Simulation summary

r2SCAN meta-GGA gives Pt₃Cu₄Au (I4/mmm, no. 139) a mean imaginary dielectric constant ε₂ due to interband transitions at wavelengths of 800 to 2500 nm of 38.

r2SCAN meta-GGA gives Nb₄MoRh₅ (Pmmm, no. 47) a mean imaginary dielectric constant ε₂ due to interband transitions at wavelengths of 800 to 2500 nm of 31.

r2SCAN meta-GGA predicts that CaCuAu3 (I4mm) has a mean imaginary dielectric constant ε₂ due to interband transitions at wavelengths of 800 to 2500 nm of 36.

r2SCAN meta-GGA gives YNb2Ge2 (I4/mmm) a mean imaginary dielectric constant ε₂ due to interband transitions at wavelengths of 800 to 2500 nm of 19.

r2SCAN meta-GGA predicts that MnS2 (Pnnm) has a mean imaginary dielectric constant ε₂ due to interband transitions at wavelengths of 800 to 2500 nm of 26.

r2SCAN meta-GGA predicts that Hf₂NiGa₃ (Cm, no. 8) has a mean imaginary dielectric constant ε₂ due to interband transitions at wavelengths of 800 to 2500 nm of 34.

r2SCAN meta-GGA gives Y₂Rh₃Pt (R3̄m, no. 166) a mean imaginary dielectric constant ε₂ due to interband transitions at wavelengths of 800 to 2500 nm of 52.

r2SCAN+rVV10 predicts that PdAsSe₄ (P2/m, no. 10) has a mean imaginary dielectric constant ε₂ due to interband transitions at wavelengths of 800 to 2500 nm of 16.

r2SCAN meta-GGA predicts that BaMgInSn₂ (I4̄m2, no. 119) has a mean imaginary dielectric constant ε₂ due to interband transitions at wavelengths of 800 to 2500 nm of 19.

r2SCAN meta-GGA gives MnCoAlSi (Pmmm, no. 47) a mean imaginary dielectric constant ε₂ due to interband transitions at wavelengths of 800 to 2500 nm of 16.

r2SCAN+rVV10 predicts that NiCo₃Se₈ (C2/m, no. 12) has a mean imaginary dielectric constant ε₂ due to interband transitions at wavelengths of 800 to 2500 nm of 26.

r2SCAN meta-GGA gives Sc3CoNi2 (P4/mmm) a mean imaginary dielectric constant ε₂ due to interband transitions at wavelengths of 800 to 2500 nm of 16.

r2SCAN meta-GGA gives TiNi₂Rh (P4/mmm, no. 123) a mean imaginary dielectric constant ε₂ due to interband transitions at wavelengths of 800 to 2500 nm of 29.

r2SCAN+rVV10 gives Sr₂Au₄GeSb₃ (P4̄m2, no. 115) a mean imaginary dielectric constant ε₂ due to interband transitions at wavelengths of 800 to 2500 nm of 24.

r2SCAN meta-GGA predicts that MoCoB₃ (Cmcm, no. 63) has a mean imaginary dielectric constant ε₂ due to interband transitions at wavelengths of 800 to 2500 nm of 46.

r2SCAN meta-GGA gives Y₄Ir₂InGe₄ (C2/m, no. 12) a mean imaginary dielectric constant ε₂ due to interband transitions at wavelengths of 800 to 2500 nm of 25.

r2SCAN meta-GGA predicts that LaZn2Al2 (I4/mmm) has a mean imaginary dielectric constant ε₂ due to interband transitions at wavelengths of 800 to 2500 nm of 23.

r2SCAN meta-GGA gives YCoAl3 (Pnma) a mean imaginary dielectric constant ε₂ due to interband transitions at wavelengths of 800 to 2500 nm of 36.

r2SCAN meta-GGA predicts that PrPdSn (Pnma, no. 62) has a mean imaginary dielectric constant ε₂ due to interband transitions at wavelengths of 800 to 2500 nm of 23.

r2SCAN meta-GGA predicts that Ca₂Pd₃As₂ (C2/m, no. 12) has a mean imaginary dielectric constant ε₂ due to interband transitions at wavelengths of 800 to 2500 nm of 23.

r2SCAN meta-GGA gives TiGa6 (P63/mmc) a mean imaginary dielectric constant ε₂ due to interband transitions at wavelengths of 800 to 2500 nm of 48.

r2SCAN meta-GGA gives Sc₄PdGaAl₂ (R3̄m, no. 166) a mean imaginary dielectric constant ε₂ due to interband transitions at wavelengths of 800 to 2500 nm of 27.

r2SCAN meta-GGA predicts that Cu₃Au₂Zn₂ (C2/m, no. 12) has a mean imaginary dielectric constant ε₂ due to interband transitions at wavelengths of 800 to 2500 nm of 38.

r2SCAN+rVV10 gives Sr3Zn2Bi4 (C2/m) a mean imaginary dielectric constant ε₂ due to interband transitions at wavelengths of 800 to 2500 nm of 17.

r2SCAN meta-GGA predicts that MoRh2Pt6 (P42/mnm) has a mean imaginary dielectric constant ε₂ due to interband transitions at wavelengths of 800 to 2500 nm of 86.

r2SCAN meta-GGA gives Y₈As₃NSe₄ (R3̄m, no. 166) a mean imaginary dielectric constant ε₂ due to interband transitions at wavelengths of 800 to 2500 nm of 9.2.

r2SCAN meta-GGA predicts that RhCu₄Zn (C2/m, no. 12) has a mean imaginary dielectric constant ε₂ due to interband transitions at wavelengths of 800 to 2500 nm of 31.

r2SCAN meta-GGA predicts that CaSc₂Ga₃ (P4/mmm, no. 123) has a mean imaginary dielectric constant ε₂ due to interband transitions at wavelengths of 800 to 2500 nm of 35.

r2SCAN meta-GGA gives Ti₃MoGa₄ (Pmn2₁, no. 31) a mean imaginary dielectric constant ε₂ due to interband transitions at wavelengths of 800 to 2500 nm of 39.

r2SCAN meta-GGA predicts that NpAs2 (P4/nmm) has a mean imaginary dielectric constant ε₂ due to interband transitions at wavelengths of 800 to 2500 nm of 29.

r2SCAN meta-GGA gives PaSc₃Ru₃ (R3m, no. 160) a mean imaginary dielectric constant ε₂ due to interband transitions at wavelengths of 800 to 2500 nm of 36.

r2SCAN meta-GGA predicts that Zr6AuC4 (Cmcm) has a mean imaginary dielectric constant ε₂ due to interband transitions at wavelengths of 800 to 2500 nm of 32.